Computed values

Q: What does LAK on r2SCAN geometries give for an O atom (bonded to 1 In, 1 Ga and 2 Zn; 2.62 Å from the defect) at interstitial H (charge -1; as H on metal; nearest metals Zn at 1.6 Å, Zn at 1.7 Å, Zn at 2.8 Å, Zn at 2.8 Å and Ga at 3.0 Å) in amorphous In-Ga-Zn oxide (In:Ga:Zn = 2:1:3) (remark: such values missed their lab check; a learned potential made the glass; usually not the lowest form at this charge)?
A: The quadrupole coupling C_Q of ¹⁷O is 1.94 MHz.

Task: estimate the G0W0@ωB97X-D3(BJ)//ωB97X-D3(BJ) result for gaseous MoCp(CO)2 (name: dicarbonyl(cyclopentadienyl)molybdenum) (remark: not checked against measurements).
Answer: binding energy of occupied level 7 (counted from the highest, with levels of like energy grouped) 13.6 eV, binding energy of occupied level 8 (counted from the highest, with levels of like energy grouped) 14.2 eV, binding energy of occupied level 9 (counted from the highest, with levels of like energy grouped) 14.2 eV, binding energy of occupied level 10 (counted from the highest, with levels of like energy grouped) 14.5 eV, binding energy of occupied level 11 (counted from the highest, with levels of like energy grouped) 14.6 eV and binding energy of occupied level 12 (counted from the highest, with levels of like energy grouped) 14.7 eV

Task: estimate the r2SCAN meta-GGA result for a Zn atom (neighbours O at 1.83, 1.96 and 2.04 Å; nearest metal Ga at 2.67 Å; 1.85 Å from the defect) at an O vacancy (charge +1; the missing O was bonded to 2 In, 1 Ga and 1 Zn; nearest metals Zn at 1.9 Å, Ga at 2.0 Å, In at 2.5 Å, In at 2.7 Å and Ga at 3.2 Å) in amorphous In-Ga-Zn oxide (In:Ga:Zn = 4:1:1) (remark: a learned potential made the glass; the structure isn't a minimum in HSE06; this form is never the stable one in HSE06).
Answer: net s spin on the atom (in its PAW sphere) 0.023 electrons, net p spin on the atom (in its PAW sphere) 0.045 electrons and net d spin on the atom (in its PAW sphere) 0.024 electrons

Task: estimate the HSE06 hybrid DFT result for Cl on O's site next to interstitial H in monoclinic ZrO2 in P21/c (charge +1, spin 1/2, on the O site with 3 Zr at a mean 2.09 Å, about C1 symmetry, nucleus: Zr with 6 O at 2.11 to 2.27 Å and 1 Cl at 2.44 Å, with the most spin) (remark: not checked against measurements; this charge is never the stable one).
Answer: quadrupole coupling eQVzz/h of ⁹¹Zr -38.6 MHz and field-gradient asymmetry η 0.42

Task: estimate the HSE06-D3(BJ)//r2SCAN+rVV10 with a CCSD(T) cluster correction result for the etch step (*O)SiF3 + H2O(g) + H2O(g) → *OH + H2O(g) + SiF3(OH)(g) (H2O breaking the last Si-O back bond, with a second H2O as the proton's relay; once the site has reacted with 2 HF) on single-silanol-terminated (101) surface of α-cristobalite SiO2 with a hydroxyl density of 4.9 nm⁻² (1.63 nm² cell) (remark: r2SCAN+rVV10 missed its lab check on barriers; a higher saddle may lie on the way; the saddle covers only a later part of the step).
Answer: activation barrier (from the adsorbed state) 1.29 eV, transition-state energy (relative to the separated reactants) -0.02 eV and overall barrier (largest rise from any state to a later one, desorption included) 1.56 eV

Task: estimate the RPBE//rev-vdW-DF2 result for the step H2O* + Cl* → HCl* + OH* on θ-CuAl2(101) terminated by Al/Cu (remark: not checked against measurements).
Answer: reaction energy (each species adsorbed separately) 0.62 eV

Task: estimate the r2SCAN-D4//ωB97X-D3(BJ) result for the product complex of the gas-phase ligand exchange TiHBr3 + SiH4 → TiH2Br2 + SiH3Br (singlet) (remark: not checked against measurements).
Answer: enthalpy at 298 K relative to the separated reactants 91.7 kJ/mol

Task: estimate the HSE06 hybrid DFT result for Ga on Al's site next to a vacancy of Al in α-Al2O3 in R-3c (charge 0, spin 3/2, about C1 symmetry, nucleus: O with 4 Al at 1.86 to 2.07 Å, 5.56 Å from the atom with the most spin) (remark: a state with opposed spins is lower; the ground state is unsure).
Answer: isotropic ¹⁷O hyperfine coupling a -11.9 MHz, axial ¹⁷O hyperfine coupling b (A∥ = a + 2b) -8.63 MHz, quadrupole coupling eQVzz/h of ¹⁷O 3.50 MHz, field-gradient asymmetry η 0.75, net spin on the atom (in its Voronoi cell) 0.148 electrons and net s spin on the atom (in its PAW sphere) 0.006 electrons

Task: estimate the DD-PBE0 on HSE06 geometries result for Au_Si-Cr_i in c-Si (charge -1, spin 2, about Cs symmetry, nucleus: Si with 4 Si at 2.36 Å, 6.08 Å from the atom with the most spin, mean of 2 alike) (remark: sensitive to the k-mesh; the isotropic part lacks core polarization).
Answer: isotropic ²⁹Si hyperfine coupling a 3.99 MHz and axial ²⁹Si hyperfine coupling b (A∥ = a + 2b) 0.61 MHz

Q: What does ωB97M-V/SMD//B3LYP-D4 give for Ge–O bond cleavage in Ge(OH)-OGeOH (a cluster model of GeO) by HF in aqueous solution (3 further explicit waters, etchant at 1 mol/L, associative path) (remark: this method missed its lab check)?
A: The Gibbs energy of the reactant complex relative to the separated reactants (25 °C) is 24.5 kJ/mol, the Gibbs energy of the first intermediate relative to the separated reactants (adduct, 25 °C) is -31.1 kJ/mol, the Gibbs energy of the second transition state relative to the separated reactants (2 H transfers, 25 °C) is -7.5 kJ/mol, the Gibbs energy of the second intermediate relative to the separated reactants (adduct, 25 °C) is -19.2 kJ/mol, the Gibbs energy of the third transition state relative to the separated reactants (H transfer, 25 °C) is -18.4 kJ/mol and the Gibbs energy of the third intermediate relative to the separated reactants (adduct, 25 °C) is -24.0 kJ/mol.

Task: estimate the r2SCAN meta-GGA result for a Ga atom (bonded to 5 O; 3.81 Å from the defect) at an O vacancy holding one H (charge +1; as H on metal; the missing O was bonded to 1 In and 3 Ga; nearest metals Ga at 1.9 Å, Ga at 1.9 Å, Ga at 2.4 Å, In at 2.7 Å and Ga at 3.2 Å) in non-crystalline In-Ga oxide of metal composition In:Ga = 1:2 (remark: such values missed their lab check; a learned potential made the glass).
Answer: quadrupole coupling C_Q of ⁷¹Ga -22.2 MHz and field-gradient asymmetry η 0.45

Q: What does B3LYP-D4/C-PCM give for the TS1 structure for attack of H3PO4 on Si(OH)2F-OSiH3 (a molecular model of SiO2) leading to Si–O cleavage in water (2 further explicit waters, etchant at 1 mol/L, associative path; at this point: Si-O forms)?
A: The Si-O distance (bond to the leaving group) is 1.616 Å, the magnitude of the imaginary frequency is 148 cm-1, the Si-O distance (forming bond) is 2.337 Å and the angle between the forming bond and the bond to the leaving group is 81 degrees.

Task: estimate the r2SCAN ΔSCF result for the Ir_i defect in alpha-GaN (charge +3, atom: N with 4 Ga at 2.00 to 2.07 Å and 1 Ir at 2.22 Å, 2.2 Å from the defect) (remark: such values missed their lab check).
Answer: core-level N 1s binding-energy shift (relative to the perfect crystal) 1.78 eV, initial-state part of the N 1s shift (relative to the perfect crystal) 2.11 eV and final-state (screening) part of the N 1s shift (relative to the perfect crystal) -0.33 eV

Q: What does transition-state theory on r2SCAN+rVV10 with PBEsol's prefactor give for a single Ru adatom at a B step (with a triangular microfacet) of Ru(0001), with Ti in every third edge site (remark: this method missed its lab check on barriers; the adatom is metastable, as it's lower once it enters or rearranges the surface; functionals disagree on its spin; the slab's magnetism may be an artefact; the added element's arrangement is assumed; the prefactor is assumed, and may be tenfold off)?
A: The rate per path of descending the step by exchange (100 °C) is 1.8e+09 s⁻¹.

Task: estimate the LAK on r2SCAN geometries result for GaAs (F-43m) with Zr replacing 1.56% of the Ga atoms (3.4×10²⁰ cm⁻³) (periodic array of neutral dopants, at the undoped r2SCAN lattice, no spin-orbit coupling) (remark: the same calculation in HSE06 missed its lab check).
Answer: calculated change in the band gap on doping (between the host-like band edges) 0.064 eV

Task: estimate the r2SCAN on HSE06 geometries result for Sn_Hf-W_Hf in baddeleyite-type HfO2 (charge -2, spin 1, about C1 symmetry, nucleus: O with 2 Hf at 2.05 to 2.09 Å and 1 W at 2.08 Å, 2.08 Å from the atom with the most spin).
Answer: quadrupole coupling eQVzz/h of ¹⁷O -2.86 MHz and net spin on the atom (in its Voronoi cell) 0.083 electrons